DFT results

[r2SCAN] Cu (Fm-3m), Cl-S pair (Cl on Cu's site and S on Cu's site), 108-site supercell, 3.03 Å apart, on lattice sites 2.53 Å apart, sharing no host neighbours: shortest sulfur-copper distance = 2.31 Å, off-center displacement of S = 0.29 Å